Calculated properties

[r²SCAN] triclinic Y₂Pt₃Si (space group P1̄), spin-unpolarized: formation energy = -1.3 eV per atom
[the RPA on the volume (on PBEsol's orbitals)] Rb2TlGaTe4 (space group I-42m): volume by the RPA = 35.02 Å³ per atom
[r²SCAN] monoclinic BaCdSn (space group C2/m): magnetic moment = 0.0 μB per atom
[PBE] cubic K₂TiTeO₆ (space group Fm3̄m): volume = 12 Å³ per atom